Simulation summary

Formula & Symmetry & Case & Method & Result \\
\hline
VSe2 & P-6m2 & 2D form, 3 ML & r2SCAN+D3(BJ) & energy of cleavage 0.46 J m-2 \\
zinc-blende AlAs & F-43m & Pb substituting for Al, 1 in 27 & DFT-r2SCAN & lattice parameter a 5.707 Å; mean dopant-site bond length (CN = 4) 2.734 Å; relative variation of the volume per atom 1.529 % \\
rock-salt ZnO & Fm-3m & rhodium-for-zinc substitution (RhZn), 1 in every 16 substituted & DFT-r2SCAN & lattice parameter a 4.284 Å; mean dopant-site bond length (CN = 6) 2.161 Å; relative variation of the volume per atom 1.158 % \\
W3S4Te2 & Cm & - & HSE06+D3(BJ) & calculated bandgap 1.28 eV \\